DFT results

Calculations on a Ga atom (with a share of the trapped electrons; neighbours O at 1.84, 1.84 and 2.00 Å; nearest metal Ga at 2.42 Å; 3.32 Å from the defect) at interstitial H (charge -1; as a hydroxyl; nearest metals Zn at 2.5 Å, Ga at 2.7 Å, In at 2.9 Å, Ga at 3.3 Å and Ga at 3.6 Å) in amorphous InGaZnO4 of low density (5.24 g/cm³) with HSE06 on r2SCAN geometries (remark: such values missed their lab check; a learned potential made the glass; metals trap two of the electrons, and in HSE06 such forms are almost never as stable as charge +1; includes a lasting rearrangement of the glass) yield a ⁷¹Ga quadrupole coupling C_Q (eQV_zz/h) of 26.8 MHz and an EFG asymmetry parameter η of 0.35.